Calculated properties

Compound; Space group; Case; observed; Functional; Result
Cd4Zn7CoMo12O48; P1; -; -; r²SCAN+U; "density ρ 5.85 g/cc; energy relative to competing phases 4 meV/atom"
Sn; I4/mmm; no spin; "Sn (I41/amd): cohesive energy 3.12 eV per atom (sublimation energy); Sn (β (white, body-centred tetragonal), I41/amd): density 7.29 g/cm³"; r²SCAN+rVV10; "density ρ 6.50 g/cc; cohesive energy 3.35 eV/atom; density of states at the Fermi level 0.482 per eV per atom"
AuTaO4; P21/c; -; -; r²SCAN; "density ρ 10.43 g/cc; energy relative to competing phases 95 meV/atom; cohesive energy 5.56 eV/atom"
MoPt3P5; Pca21; -; -; r²SCAN+rVV10; "density ρ 10.00 g/cc; energy relative to competing phases 118 meV/atom; cohesive energy 5.29 eV/atom; density of states at the Fermi level 0.19 per eV per atom"